DFT results

With HSE, we obtain for the (110) surface of Pb4CdS5 (I4) (12.9 Å film) a valence band maximum below the vacuum level of 4.9 eV.
Calculations on the (11-20) surface of CdInAsS (R3m) (6.3 Å film) with EV93 yield a valence band maximum below the vacuum level of 5.0 eV.
Calculations on the (110) surface of CdSn4Te5 (I4) (13.9 Å film) with TASK yield a valence band maximum below the vacuum level of 4.3 eV.
With GGA-PBEsol, we obtain for the RhTaO4(001) surface (P2/c, no. 13) (10.2 Å slab) a valence band maximum below the vacuum level of 5.7 eV.
With HSE, we obtain for the RbCl3(100) surface (P-1, no. 2) (22.0 Å slab) a valence band maximum below the vacuum level of 7.7 eV.
Calculations on a two-dimensional crystal of HfS2Cl2 with WC yield a valence band maximum below the vacuum level of 6.1 eV.
Calculations on the Cs3VO2S2(100) surface (Imm2, no. 44) (13.0 Å slab) with HSE yield a valence band maximum below the vacuum level of 4.8 eV.
With HISS, we obtain for the CaTi2WO8(100) surface (C2/m, no. 12) (7.0 Å slab) a valence band maximum below the vacuum level of 9.0 eV.
Calculations on a two-dimensional crystal of Mo2S3Se (Pmc21, no. 26) (3L) with rVV10 (remark: doubtful) yield a valence band maximum below the vacuum level of 5.9 eV.
With HSE, we obtain for a two-dimensional crystal of SnGeTe2 (Pmc21, no. 26) (2L) (remark: doubtful: the cells may differ in a second way, such as a distortion that only some of them made, so their differences needn't come from the stated change) a valence band maximum below the vacuum level of 3.9 eV.
Calculations on the Ca2SF2(11-20) surface (P-3m1, no. 164) (9.7 Å slab) with HSE yield a valence band maximum below the vacuum level of 5.2 eV.
With r²SCAN, we obtain for the (10-10) surface of AuRhO2 (P63/mmc) (5.3 Å film) a valence band maximum below the vacuum level of 5.1 eV.
With LDA, we obtain for the Ga3AlN4(010) surface (Cm, no. 8) (6.3 Å slab) a valence band maximum below the vacuum level of 6.2 eV.
Calculations on the RaBiO2I(100) surface (Cmcm, no. 63) (12.3 Å slab) with HSE yield a valence band maximum below the vacuum level of 5.8 eV.
With rSCAN, we obtain for the Pb6Se5Te(10-10) surface (P-3m1, no. 164) (3.8 Å slab) a valence band maximum below the vacuum level of 4.6 eV.
With HSE, we obtain for the (110) surface of Fe5O8 (C2/m) (4.8 Å film) (remark: doubtful) a valence band maximum below the vacuum level of 6.0 eV.